{"compound": "Au2 Se4 Si1 Zn1", "space_group": "I-4, #82", "method": "DFT-LDA", "formation energy [eV per atom]": -0.21}
{"compound": "Co1 Ir1 Ru1", "space_group": "I4mm, #107", "method": "DFT (PBEsol)", "formation energy [eV per atom]": 0.07}